Crystal & Symmetry & System & Method & Remark & Result \\
\hline
amorphous InGaZnO4 of low density (5.53 g/cm³) & - & O atom (neighbours Ga at 1.83 Å (which has 4 O), Zn at 1.91 Å (4 O), Zn at 1.97 Å (4 O); 2.53 Å from the defect) at an O vacancy (charge 0; the missing O was bonded to 2 In and 2 Zn; nearest metals In at 1.6 Å, In at 1.9 Å, Zn at 2.4 Å, Zn at 3.1 Å and Ga at 3.6 Å) & r²SCAN with half a core hole & such values missed their lab check; a learned potential made the glass & O K-edge XAS onset shift vs. the same atom in the defect-free structure -0.29 eV; shift in the center of gravity of the O K-edge absorption relative to the same atom without the defect -0.35 eV \\
nitrogen on the oxygen site near the interface of a-Al₂O₃ on a-InGa₃Zn₂O₈ & - & 1.2 Å deep in the a-Al₂O₃ layer measured from interface 1, bonded to 2 Al and 1 Ga & HISS & one site in one model; a metastable level in HSE06; includes a wider rearrangement of the stack; not converged with the cell's size; an unsure charge correction; the same calculation in HSE06 missed its lab check & +4/+3 trap level above the valence band edge of amorphous InGa₃Zn₂O₈ 2.21 eV \\
amorphous phase of In-Ga-Zn-O with 3:2:1 cation stoichiometry & - & O atom (bonded to 2 In and 1 Ga; 3.74 Å from the defect) at interstitial H (charge +1; as a hydroxyl; nearest metals Ga at 2.4 Å, In at 2.6 Å, Ga at 2.7 Å, Ga at 2.7 Å and In at 3.2 Å) & LAK on r²SCAN geometries & such values missed their lab check; a learned potential made the glass & ¹⁷O quadrupole coupling constant (C_Q) 5.13 MHz \\
bare (010) face of beta-Ga₂O₃ & - & Hf atom (bonded to 4 N, and to 2 O of the surface) of intact adsorbed Hf(NMe2)4, at a coverage of 0.73/nm² & HSE06 ΔSCF on r²SCAN+rVV10 geometries & not checked against measurements; the surface is metastable, as it has a lower form; partly dissociated, with a bond stretched by over 18%; a bond of the surface opens; less sure for a transition metal in a compound & Hf 4f7/2 chemical shift ΔEB relative to Hf with 4 N nearest neighbours in Hf(NMe2)4 vapour 2.15 eV \\
MgZnO2 (Pmc21) with Sb on 12.5% of the Zn sites (2.6×10²¹ cm⁻³) & - & ordered alloy, periodic array of neutral dopants, at the undoped r2SCAN lattice, site symmetry m, no spin-orbit coupling & TASK on r²SCAN geometries & not checked against measurements; the host is distorted throughout the cell; another form is close in energy, and other methods may prefer it & total magnetization per dopant atom 1 μB; local magnetic moment of Sb 0.41 μB; magnetic moment on the neighbours of Sb 0.21 μB \\
β-Si₃N₄ & - & Bi replacing Si (BiSi), charge state -1, off-site Bi (interstitial–vacancy-like), free-carrier scattering neglected, directionally averaged & HSE06 (partly with r²SCAN force constants) + T-matrix and Boltzmann transport & the same calculation in r2SCAN missed its lab check on dopants that give free carriers; the defect's scattering is probably a little low; rough, as it's largely extrapolated to long waves; this method makes the pure crystal's conductivity far too high & phononic thermal conductivity at room temperature with 1 × 10²¹ defects per cubic centimetre 13.8 W/(m·K) \\
clean GaN(10-10), strained by −1.5% in its plane & - & reaction NH3(g) → NH2* + H* (dissociative adsorption; NH2 goes to the Ga atom and H to the N atom) at two bonded surface atoms (bare Ga and bare N), 1.28 nm² cell & r²SCAN+rVV10 & not checked against measurements & binding energy before reaction (negative if bound) -1.71 eV; best-site reaction energy, separated reactants to product (best of the sites found) -2.17 eV \\
TiC & Fm-3m & In diffusion by exchange with a vacancy, C-site substitutional–vacancy pair, vacancy also on the C site & RPBE on r²SCAN geometries & not checked against measurements & solute–vacancy binding energy (positive = attractive) 0.12 eV \\
wurtzite AlN & - & Be replacing Al neighboring a N vacancy (BeAl–VN), charge +1, spin 1/2, about Cs symmetry, nucleus: Al with 3 N at 1.82 to 1.83 Å, 3.45 Å from the atom with the most spin & r²SCAN on HSE06 geometries & the isotropic part lacks core polarization & isotropic hyperfine parameter a for ²⁷Al 15.3 MHz; axial part b of the aluminum-27 hyperfine interaction (A∥ = A_iso + 2b) 7.56 MHz \\
clean Pt(111) & - & Cl atom (in Cl3MoO; bonded to Mo, and to Pt of the surface; one of 2 alike) of the adsorbed product of the step MoOCl4 → MoOCl3* + Cl*, at a coverage of 0.94/nm² & RPBE ΔSCF on r²SCAN+rVV10 geometries & its lab check passed, but had no case like this; the program warned about the relaxation's electronic state; the product may have lower forms & Cl 2p3/2 core-level binding energy (CLBE, Fermi-level reference, aligned to one measured peak) 198.16 eV \\
ordered Hf₀.₅Zr₀.₅O₂ & Pc & La replacing Hf neighboring an O vacancy (LaHf–VO), ferroelectric orthorhombic phase with alternating (001) planes of Hf and Zr, q = +2, S = 1/2, at the O site neighboring 2 Hf and 1 Zr at 2.11 Å on average, near-C1 symmetry & HSE & the defect's images may have set the spin's place & integrated spin density summed over all Hf sites -0.03 electrons; integrated spin density summed over all La sites 0.01 electrons; integrated spin density summed over all O sites 1.03 electrons; integrated spin density summed over all Zr sites -0.01 electrons \\
step in which adsorbed Ti(CH₃)₂ and adsorbed H react to give adsorbed Ti(CH₃) and adsorbed CH₄ on Si/Ti-terminated Ti₅Si₃(0001) & - & - & harmonic transition-state theory on rev-vdW-DF2 & this method missed its lab check on barriers; the program warned about an electronic state; only an estimate, as no saddle converged & log₁₀(k1/s⁻¹), forward step, per site with θ = 1 for each adsorbed reactant, T = 200 °C -6.6; log₁₀(k1/s⁻¹), forward step, per site with θ = 1 for each adsorbed reactant, T = 300 °C -3.1; log₁₀(k1/s⁻¹), forward step, per site with θ = 1 for each adsorbed reactant, T = 400 °C -0.6; log10 of the reverse rate constant in s⁻¹ at 300 °C, per site at unit coverages 7.7 \\
diamond cubic Si & Fd-3m & substitutional Ga dopant neighboring the Mn interstitial (Ga_Si–Mnᵢ), total magnetic moment 5 μB for q = +1 and 4 μB for q = 0 & HISS & from an extrapolated curve; such barriers missed their lab check, and real ones can be far lower & electron capture barrier Eb (classical, CCD, initial charge state q = +1) 0.10 eV \\
ordered In₀.₂₅Al₀.₇₅As & P-43m & Se replacing As (SeAs), ordered alloy & r²SCAN with HSE06 band edges & this method missed its lab check & most positive stable charge 1 e; lowest charge state that is stable 0.00 e \\
*CH₃CH → *CH₂CH + *H on NiAl(100) (Al-terminated) & - & - & RPBE//rev-vdW-DF2 & not checked against measurements & reaction energy for separately adsorbed reactants and products 0.06 eV \\
amorphous InGaO_x (In/Ga = 3/1) & - & In atom (bonded to 4 O; 3.63 Å from the defect) at an O vacancy holding one H (charge +1; as H on metal; the missing O was bonded to 3 In and 1 Ga; nearest metals In at 2.1 Å, In at 2.1 Å, Ga at 2.4 Å, In at 2.6 Å and In at 3.6 Å) & LAK on r²SCAN geometries & such values missed their lab check, which had only other elements; a learned potential made the glass & ¹¹⁵In C_Q 227 MHz \\